Calculated properties

We ran ωB97M-V//ωB97X-D3(BJ) on gaseous C2F6 (name: hexafluoroethane) and found that its contribution of fluorine 2p atomic orbitals to the molecular orbital that loses an electron on vertical ionization is 75 %, its contribution of carbon 2p atomic orbitals to the molecular orbital that loses an electron on vertical ionization is 16 %, its contribution of carbon 2s atomic orbitals to the molecular orbital that loses an electron on vertical ionization is 6 % and its rms radius of the orbital vacated by ionization without geometry relaxation is 1.7 Å.